Calculated properties

r²SCAN+rVV10 gives the reaction Ru(tmm)(CO)3 → Ru(tmm)(CO)2* + CO* (Ru(tmm)(CO)3 = tricarbonyl(trimethylenemethane)ruthenium) at a full inhibitor layer of 1,3-diisopropylimidazol-2-ylidene (bound by IiPr → IiPr*; 1.3 per nm²) on clean Cu(111) surface (1.48 nm² cell) (remark: the inhibitors move aside, over an unknown barrier) a Ru–C distance between the reacting atoms in the transition state of 2.58 Å and a C–Cu distance between the reacting atoms in the transition state of 1.88 Å.
transition-state theory on optB88-vdW//r²SCAN+rVV10 predicts that the reaction Ge-H* + PH2(tBu) → Ge-PH2* + isobutane (PH2(tBu) = (tert-butyl)phosphine) on Si0.5Ge0.5(100)-(2×1), with one H on each dimer atom (1.22 nm² cell, gas at 10 Pa) (remark: r2SCAN+rVV10 missed its lab check on sticking probabilities; a lower path may exist; a structure isn't fully relaxed; one random arrangement of the alloy; with estimated vibrations) has a decadic logarithm of the rate coefficient in s⁻¹ for reaction out of the adsorbed state at 250 °C of -13.3.
transition-state theory on optB88-vdW//r²SCAN+rVV10 predicts that the reaction CoCp2 → C10H9Co* + H* (by C-H scission; CoCp2 = bis(cyclopentadienyl)cobalt) at a full inhibitor layer of aniline (bound by aniline → C6H6N* + ½ H2; 2.0 per nm²), less one molecule per cell, on clean Co(0001) surface (1.47 nm² cell, gas at 10 Pa) (remark: not checked against measurements; an unconfirmed saddle; its electronic state is in doubt; with estimated vibrations) has a base-10 logarithm of the reverse rate coefficient in s⁻¹ at 250 °C of 4.5.
optB88-vdW//r²SCAN+rVV10 gives the reaction Mo(CO)6 → Mo(CO)5* + CO* at a full inhibitor layer of acetic acid (bound by AcOH → C2H3O* + O* + ½ H2; 3.9 per nm²) on clean Mo(110) surface (1.54 nm² cell) (remark: not checked against measurements; other bonds change too) a reaction energy to the adsorbed products, relative to the separated reactants of -1.04 eV.
transition-state theory on r²SCAN+rVV10 predicts that the reaction Si-H* + MoO2Cl2 → Si-MoO2Cl* + HCl on Si(110) covered by a monolayer of hydrogen (one atom bound to each uppermost Si) (1.25 nm² cell, gas at 10 Pa) (remark: this method missed its lab check on sticking probabilities; a higher saddle may lie on the way; a spin crossing wasn't calculated; an unconfirmed saddle; from a constrained structure, not a true saddle; the product isn't quite the equation's) has a base-10 logarithm of the per-site net rate in s⁻¹ at 150 °C, assuming no competing reactions of -16.4, a base-10 logarithm of the per-site net rate in s⁻¹ at 250 °C, assuming no competing reactions of -13.3, a base-10 logarithm of the per-site net rate in s⁻¹ at 350 °C, assuming no competing reactions of -11.1 and a base-10 logarithm of the per-site net rate in s⁻¹ at 450 °C, assuming no competing reactions of -9.5.
transition-state theory on r²SCAN+rVV10 predicts that (dimethylamino)dimethyl(octyl)silane adsorbed on a-HfO₂ slab with 6.7 surface OH per nm² (2.39 nm² cell) (remark: not checked against measurements; includes a rearrangement of the surface; one patch of a glass that a learned potential made) has an Ea(molecular desorption, 250 °C) in the Arrhenius rate law of 1.70 eV, a log10 of the prefactor of molecular desorption in s⁻¹ at 250 °C of 20.3, a log10 k_des (k_des in s⁻¹) for desorption of the intact molecule at 150 °C of 0.0, a log10 k_des (k_des in s⁻¹) for desorption of the intact molecule at 250 °C of 3.9, a log10 k_des (k_des in s⁻¹) for desorption of the intact molecule at 350 °C of 6.5 and a log10 k_des (k_des in s⁻¹) for desorption of the intact molecule at 450 °C of 8.4.
transition-state theory on r²SCAN+rVV10 gives the reaction Co(CO)3(NO) → Co(CO)2(NO)* + CO at a full inhibitor layer of (dimethylamino)trimethylsilane (bound by SiMe3(NMe2) + H* → SiC3H9* + C2H7N; 2.8 per nm²), less one molecule per cell, on amorphous SiO2 with 4.1 OH per nm² (1.45 nm² cell, gas at 10 Pa) (remark: not checked against measurements; from a constrained structure, not a true saddle; one patch of a glass that a learned potential made; the slab has a lower form; with estimated vibrations) an Arrhenius Ea of the reaction from the adsorbed state at 250 °C of 1.70 eV, a log10 of the prefactor of the reaction from the adsorbed state in s⁻¹ at 250 °C of 13.6, a decadic logarithm of the rate coefficient in s⁻¹ for reaction out of the adsorbed state at 250 °C of -2.8, a base-10 logarithm of the reverse rate coefficient in s⁻¹ at 250 °C of 9.5 and a lg of the reactive collision probability at the surface at 250 °C of -14.8.
transition-state theory on rev-vdW-DF2//r²SCAN+rVV10 (no better than guessing on published processes) gives the initial uptake of methoxo(methyl)bis(methylcyclopentadienyl)hafnium with no inhibitor on bare Cu(111) versus 4H-SiC(0001), with one OH on each top Si atom (precursor at 10 Pa) (remark: this method missed its lab check on sticking probabilities; first steps on ideal surfaces, not a film's selectivity; the limits are for a further step that takes 1 s or no time; this approach missed its lab check on selectivity; uptake on Cu(111) may be too high; uptake on hydroxylated SiC may be too low) a lower bound on log₁₀(r_Cu(111)/r_SiC) for hydroxylated SiC at 150 °C of 3.8, a lower bound on log₁₀(r_Cu(111)/r_SiC) for hydroxylated SiC at 250 °C of 3.3, a lower bound on log₁₀(r_Cu(111)/r_SiC) for hydroxylated SiC at 350 °C of 3.0, an upper bound on log₁₀(r_Cu(111)/r_SiC) for hydroxylated SiC at 150 °C of 12.1, an upper bound on log₁₀(r_Cu(111)/r_SiC) for hydroxylated SiC at 250 °C of 10.0 and an upper bound on log₁₀(r_Cu(111)/r_SiC) for hydroxylated SiC at 350 °C of 8.6.
transition-state theory on optB88-vdW//r²SCAN+rVV10 predicts that the reaction Hf(MeCp)2Me2 → C14H19Hf* + H* (by C-H scission; Hf(MeCp)2Me2 = dimethylbis(methylcyclopentadienyl)hafnium) at a full inhibitor layer of acetic acid (bound by AcOH → C2H3O2* + ½ H2; 7.4 per nm²), less one molecule per cell, on clean W(110) surface (1.48 nm² cell, gas at 10 Pa) (remark: not checked against measurements; its electronic state is in doubt; with estimated vibrations) has an Arrhenius Ea of the reaction from the adsorbed state at 250 °C of 2.29 eV and a decadic logarithm of the rate coefficient in s⁻¹ for reaction out of the adsorbed state at 250 °C of -10.7.
transition-state theory on rev-vdW-DF2//r²SCAN+rVV10 predicts that the reaction Si(OH)(OtBu)3 → C12H27O4Si* + H* (by O-H scission; Si(OH)(OtBu)3 = tris(tert-butoxy)(hydroxy)silane) at a full inhibitor layer of (dimethylamino)trimethylsilane (bound by SiMe3(NMe2) → SiC5H14N* + ½ H2; 1.9 per nm²), less one molecule per cell, on bare Ru(0001) (1.57 nm² cell, gas at 10 Pa) (remark: not checked against measurements; an unconfirmed saddle; with estimated vibrations) has a decadic logarithm of the rate coefficient in s⁻¹ for reaction out of the adsorbed state at 250 °C of 12.7, a base-10 logarithm of the reverse rate coefficient in s⁻¹ at 250 °C of 10.4 and a lg of the reactive collision probability at the surface at 250 °C of -0.1.
transition-state theory on r²SCAN+rVV10 gives the reaction Hf(NMe2)4 → Hf(NMe2)3* + NMe2* (Hf(NMe2)4 = tetrakis(dimethylamido)hafnium) at a full inhibitor layer of (dimethylamino)trimethylsilane (bound by SiMe3(NMe2) → SiC5H14N* + ½ H2; 1.9 per nm²) on bare cubic TaN(100), distorted (1.54 nm² cell, gas at 10 Pa) (remark: not checked against measurements; from a constrained structure, not a true saddle; its electronic state is in doubt; the ideal slab's distortion is peculiar to this cell; the product can fall back, so it assumes a further step that takes 1 s; the top is only an upper limit; the top may be a constrained point on the way into the layer; the top of the way in, as none of the reaction's own was located; with estimated vibrations) a base-10 logarithm of the per-site net rate in s⁻¹ at 150 °C, assuming no competing reactions of -13.4, a base-10 logarithm of the per-site net rate in s⁻¹ at 250 °C, assuming no competing reactions of -15.1 and a base-10 logarithm of the per-site net rate in s⁻¹ at 350 °C, assuming no competing reactions of -16.2.
transition-state theory on HSE06-D3(BJ)//r²SCAN+rVV10 gives MoCl5 adsorbed on a full inhibitor layer of acetic acid (bound by AcOH + OH* → C2H3O2* + H2O; 4.1 per nm²), less one molecule per cell, on amorphous MoO₃ with 4.1 OH/nm² (model of the native oxide on Mo) (1.46 nm² cell) (remark: not checked against measurements; a structure isn't fully relaxed; one patch of a glass that a learned potential made; the reference layer relaxed to a lower form; with estimated vibrations) an Ea(molecular desorption, 400 °C) in the Arrhenius rate law of 0.72 eV, a log10 k_des (k_des in s⁻¹) for desorption of the intact molecule at 250 °C of 10.4, a log10 k_des (k_des in s⁻¹) for desorption of the intact molecule at 400 °C of 11.9 and a log10 k_des (k_des in s⁻¹) for desorption of the intact molecule at 550 °C of 12.9.